## Ba3ZrSn2O9 (P-3m1, No. 164), n-type carriers
r2SCAN+SOC results
Seebeck coefficient at 600 K and a carrier concentration of 1e+18 cm⁻³: -452 uV/K
Seebeck coefficient at 600 K and a carrier concentration of 1e+19 cm⁻³: -259 uV/K
Seebeck coefficient at 600 K and a carrier concentration of 1e+20 cm⁻³: -98 uV/K

## Ca3MoO6 (P21/c, No. 14), valence-band holes
HSE06+SOC results
remark: The holes are so heavy that they may hop rather than move in bands, which the calculation assumes
Seebeck coefficient at 600 K and a carrier concentration of 1e+18 cm⁻³: 834 uV/K
Seebeck coefficient at 600 K and a carrier concentration of 1e+19 cm⁻³: 636 uV/K
Seebeck coefficient at 600 K and a carrier concentration of 1e+20 cm⁻³: 437 uV/K
Seebeck coefficient at 600 K and a carrier concentration of 1e+21 cm⁻³: 238 uV/K